We ran DFT (r2SCAN) on Y$_{3}$Au$_{7}$Ga$_{4}$ (space group C2/m) and found that its ΔH$_{f}$ is -0.68 eV/atom.

When ZrTi2Ga4 (space group I4/mmm) (temperature: 300) is calculated with self-consistent phonons (a learned potential corrected by r2SCAN, on DFT's structure as the potential relaxed it when warm), the minimum static SCPH frequency in the supercell at 300 K with a machine-learned potential corrected to r2SCAN is 66 cm⁻¹, the static frequency of the softest cell-doubling mode at 300 K (SCPH, r2SCAN-corrected potential) is 71 cm⁻¹, the static frequency of the lowest Γ-point optical phonon at 300 K from SCPH with an r2SCAN-corrected potential is 87 cm⁻¹, the lattice anharmonicity σ for thermal plus zero-point displacements at 300 K by SCPH with an r2SCAN-corrected machine-learning force field is 0.17, the SCPH volume V at T = 300 K with an interatomic potential corrected to the r2SCAN level is 16.71 Å^3/atom and the vibrational contribution to the free energy at 300 K by SCPH with an interatomic potential corrected to the r2SCAN level is -15.4 meV atom⁻¹.

When ordered In$_{0.5}$GaAl$_{0.5}$O$_{3}$ (space group C2/c) is calculated with Boltzmann equation in r2SCAN, the relative coherence contribution to the lattice thermal conductivity at 300 K (BTE, r2SCAN) is 2.68 %, the lattice thermal conductivity anisotropy ratio κ$_{max}$/κ$_{min}$ at 300 K (BTE, r2SCAN) is 1.61, the κ$_{lat}$ along the lowest-conductivity axis (T = 300 K, BTE, r²SCAN) is 10.38 W/m·K, the mean relative phonon linewidth at 300 K (BTE, r2SCAN) is 1.17 % and the average lattice thermal conductivity at 300 K (r2SCAN) is 13.2 W/m·K.

We ran DD-RSH-CAM with spin-orbit coupling on InPF$_{6}$ (space group R-3) and found that its theoretical DD-RSH-CAM minimum direct gap minus fundamental gap is 0.17 eV.

When the (001) surface of Cu2CdSiTe2S2 (space group Fmm2) is calculated with r2SCAN+rVV10 (remark: may be polar), the specific surface energy is 0.84 J m⁻².

We ran DFT (PBEsol) on La$_{4}$ThSb$_{5}$ (001) (space group I4/m) and found that its specific surface energy is 0.61 J m⁻².

We ran HSE06, on the structure from r2SCAN, of the electrons alone, at long wavelengths on LuMoO$_{4}$ (space group P2/c) and found that its refractive index n is 2.194 and its birefringence is 0.078.

We ran a calculation of effective masses (r2SCAN on HSE06's structure, without spin-orbit coupling) on rutile GeO$_{2}$ (space group P4$_{2}$/mnm) and found that its electron DOS mass is 0.27 m₀, its hole density-of-states effective mass is 1.37 m₀, its direction-averaged hole mass is 1.39 m₀, its closest approach in energy of the next band to the lowest conduction band in the vicinity of the CBM is 4.04 eV, its electron effective mass in the lightest direction is 0.24 m₀ and its largest principal value of the conduction-band effective mass tensor is 0.30 m₀.